- D03-ordered AlFe3: LDA mean density of states in a window of roughly ±0.4 eV centred on EF 1.128 states/eV per atom, spin polarization around the Fermi energy -5.50 %, largest single-site spin moment (m_max) 2.234 μ_B; vs experiment: ordered moment = 2.14 μB (ordered bcc, for Fe, Fe site with eight Fe neighbours)
- C5NbTa4 in C2/m: PBE mean density of states in a window of roughly ±0.2 eV centred on EF 0.330 states/eV per atom, VRH shear modulus G 214.9 GPa, polycrystalline Young's modulus (Hill) 526.6 GPa
- A15 GeNb3, substitutional tungsten on the niobium site (W_Nb), substitution level 1/24: r2SCAN substitution energy 0.42 eV
- Al2As3In2Sb in Pm: LDA atomic volume 26.2 Å³/atom
- Pt4S3Se4Te in Pm, nanosheet, N = 2 layers: LDA calculated E_gap 0.00 eV
- CoNiSi2 in Pmm2: PBE magnetic moment per atom 0.07 μB per atom
- MoSeTe in P63mc, sheet, 2 layers: LDA calculated lowest direct bandgap 0.939 eV
- S3Se2Zn5 in Cm, neutral selenium-on-sulfur antisite defect (Se_S) (site 2 of 3), 30 atoms per supercell: HSE06@PBE calculated maximum gap around the Fermi energy 2.624 eV, calculated ε(lowest unoccupied) − ε(highest occupied) 2.624 eV
- AlGaN2 (11-20) surface in P3m1, 4.7 Å thin film: PBE (remark: doubtful: it includes the strain energy of another functional's geometry) surface energy per unit area 2.08 J m⁻²
- Al2Rh in P4/mmm, neutral missing aluminum atom (v_Al), supercell of 24 atoms, under aluminum-rich conditions: SevenNet-0 (machine-learned potential) defect formation enthalpy ΔHf 1.44 eV
- Sr6N2BiSb in Fm-3m: PET-OMAD-S (machine-learned potential) VRH shear modulus G 43.68 GPa, polycrystalline Young's modulus (Hill) 102.1 GPa, maximum zone-centre phonon frequency ω_max of the modelled cell 412.3 1/cm, E_mix (ref. Sr3NSb and Sr3NBi, both Pm-3m) 1.138 meV atom⁻¹, Poisson's ratio from the Hill-averaged bulk and shear moduli 0.169, longitudinal acoustic velocity (polycrystalline average) 4.514 km/s
- alpha-quartz GeO2, substitutional indium on the germanium site (In_Ge), dopant: In, 16.7%: PBE lattice constant a 5.108 Å, lattice constant c 5.994 Å, ⟨dNN⟩ (dopant site, 4-fold coordination) 2.063 Å, atomic volume change ΔΩ/Ω0 5.019 %